At the r²SCAN on HSE06 geometries level, the N_Si–S_Si pair in diamond cubic elemental silicon (Fd-3m) (charge 0, spin 1/2, about C3v symmetry, nucleus: Si with 1 N at 1.83 Å and 3 Si at 2.36 to 2.42 Å, 4.58 Å from the atom with the most spin, mean of 3 alike) (remark: the cell is far too small for this state; sensitive to the k-mesh; rough, as it's sensitive to the k-mesh; the isotropic part lacks core polarization) shows an isotropic ²⁹Si hyperfine coupling a of -7.12 MHz and an axial ²⁹Si hyperfine coupling b (A∥ = a + 2b) of -1.24 MHz.
According to r²SCAN on HSE06 geometries, the Ga_Si–H_i pair in 4H-carborundum (4H polytype, charge -1, spin 1/2, on the quasi-cubic site of Si, about Cs symmetry, nucleus: Si with 4 C at 1.85 to 1.90 Å, 3.9 Å from the atom with the most spin, mean of 2 alike) (remark: this charge is never the stable one; the isotropic part lacks core polarization) has an isotropic ²⁹Si hyperfine coupling a of -35.9 MHz and an axial ²⁹Si hyperfine coupling b (A∥ = a + 2b) of -4.16 MHz.
At the HSE06 level, the Ge_Si–Si_N pair in beta-trisilicon tetranitride (P6_3/m) (charge +2, spin 1/2, on the N site with 3 Si at a mean 1.74 Å, about Cs symmetry, nucleus: Si with 3 N at 1.72 to 1.75 Å, 2.5 Å from the atom with the most spin, mean of 2 alike) (remark: the isotropic part lacks core polarization) shows an isotropic ²⁹Si hyperfine coupling a of -214 MHz and an axial ²⁹Si hyperfine coupling b (A∥ = a + 2b) of -21.1 MHz.
At the DD-PBE0 on HSE06 geometries level, the S_O–Zr_Si pair in α-quartz silicon dioxide (P3_221) (charge +3, spin 1/2, about C1 symmetry, nucleus: Si with 3 O at 1.59 Å and 1 S at 2.34 Å, 2.34 Å from the atom with the most spin) (remark: the isotropic part lacks core polarization) shows an isotropic ²⁹Si hyperfine coupling a of 20.9 MHz and an axial ²⁹Si hyperfine coupling b (A∥ = a + 2b) of 0.82 MHz.
According to DD-PBE0 on HSE06 geometries, Zn on Si's site in zinc-blende SiGe (F-43m) (an ordered alloy, charge 0, spin 1, about C3v symmetry, nucleus: Si with 4 Ge at 2.37 to 2.41 Å, 2.37 Å from the atom with the most spin, mean of 3 alike) (remark: probably depends on the cell's size; the isotropic part lacks core polarization) has an isotropic ²⁹Si hyperfine coupling a of 2.00 MHz and an axial ²⁹Si hyperfine coupling b (A∥ = a + 2b) of -0.61 MHz.